r2SCAN run on W substitution for Al at the (112)[1-10] symmetric tilt GB in CuAl2 (θ phase), solute on the Al site 0.9 Å away from the interface plane, boundary area of 0.83 nm² per solute atom (remark: not checked against measurements) finished: segregation energy from a substitutional site in bulk CuAl2 (negative if bound) = -0.65 eV